According to DFT (r2SCAN), monoclinic Ti2CuGa3 in Cm has a real relative permittivity (n² − k²) at 633 nm of 4.2 and a dielectric loss factor ε″ at 633 nm wavelength of 16.
According to DFT (r2SCAN), monoclinic AgZnGaAl2 in P2_1/m has a real relative permittivity (n² − k²) at 633 nm of -32 and a dielectric loss factor ε″ at 633 nm wavelength of 25.
At the DFT (r2SCAN) level, orthorhombic YNiSn2 in Immm shows a real relative permittivity (n² − k²) at 633 nm of 3.7 and a dielectric loss factor ε″ at 633 nm wavelength of 23.
At the DFT (r2SCAN) level, tetragonal Zr2AgZn in P4/mmm shows a real relative permittivity (n² − k²) at 633 nm of -4.2 and a dielectric loss factor ε″ at 633 nm wavelength of 15.
At the DFT (r2SCAN) level, Ta4Rh5Ir in P-1 shows a real relative permittivity (n² − k²) at 633 nm of 4.4 and a dielectric loss factor ε″ at 633 nm wavelength of 30.
At the DFT (r2SCAN) level, tetragonal CaIrCuSi2 in I-4m2 shows a real relative permittivity (n² − k²) at 633 nm of -8.7 and a dielectric loss factor ε″ at 633 nm wavelength of 7.8.
According to DFT (r2SCAN), orthorhombic BaYPt10 in Pmmm has a real relative permittivity (n² − k²) at 633 nm of -9.2 and a dielectric loss factor ε″ at 633 nm wavelength of 24.
According to DFT (r2SCAN), Ba2CaPt9 in R-3m has a real relative permittivity (n² − k²) at 633 nm of -5.7 and a dielectric loss factor ε″ at 633 nm wavelength of 22.